| compound | case | functional | remark | log10 of the uptake rate on W(110) over that on hydroxylated Si3N4 (150 °C) | log10 of the uptake rate on W(110) over that on hydroxylated Si3N4 (250 °C) | log10 of the uptake rate on W(110) over that on hydroxylated Si3N4 (350 °C) |
|---|---|---|---|---|---|---|
| bare W(110) versus β-Si3N4(0001) with 6.0 OH and 6.0 NH per nm² | initial uptake of tetrakis(dimethylamido)hafnium after the inhibitor bis(dimethylamino)dimethylsilane (100 Pa; a full layer wherever it stays), precursor at 10 Pa | transition-state theory on r2SCAN+rVV10 (no better than guessing on published processes) | this method missed its lab check on sticking probabilities; first steps on ideal surfaces, not a film's selectivity; the slab has a lower form; this approach missed its lab check on selectivity; uptake on W(110) may be too high; uptake on hydroxylated Si3N4 is rough | 8.3 | 5.9 | 4.4 |